Simulation summary

| Crystal | Symmetry | Case | Theory | Volume of the crystal at 500 K, by ab initio dynamics [Å³ per atom] |
|---|---|---|---|---|
| N3O6Rh | R3 | temperature: 500, phases: crystal | DFT-r2SCAN | 11.87 |